First-principles data

Compound, Symmetry, Case, Theory, Remark, Average electron effective mass [mₑ]
r-BN, No. 160, +1.5% shear strain between [1-100] and [11-20], DFT-LDA, -, 0.49
KYHfTiO₆, No. 216, at 8 GPa, vdW-DF, -, 0.51
CaCu₂SiSe₃Te, No. 40, -, DFT (PBEsol), -, 0.15
CS2, Pbcn, -, rev-vdW-DF2, doubtful, 1.32
Cu₂ZnZrSSe₃, No. 1, -, rev-vdW-DF2+U, -, 0.58
fergusonite YNbO₄, No. 15, +3.38% shear strain between [100] and [010], r2SCAN meta-GGA, doubtful, 1.64
Ag3Zn2F7, I4/mmm, at 8 GPa, optB88-vdW, -, 0.40
HfSnO₄, No. 115, at 12 GPa, DFT (PBEsol), -, 0.31